First-principles data

LAK ΔSCF on r²SCAN geometries predicts that an O atom (neighbours Ga at 1.87 Å (which has 4 O), Zn at 1.89 Å (3 O), Zn at 2.06 Å (4 O), Zn at 2.12 Å (4 O); 3.26 Å from the defect) at an O vacancy (charge +2; the missing O was bonded to 2 Ga and 2 Zn; nearest metals Zn at 1.8 Å, Zn at 2.5 Å, Ga at 2.5 Å, Ga at 2.6 Å and Zn at 3.5 Å) in low-density amorphous structure of InGaZnO4 at 5.24 grams per cubic centimetre (remark: not checked against measurements; a learned potential made the glass; includes a lasting rearrangement of the glass; without the cell's charged background, about 0.2 eV higher per unit of positive charge) has an O 1s core-level shift (CLS) from the mean O binding energy in the pristine film of 0.05 eV.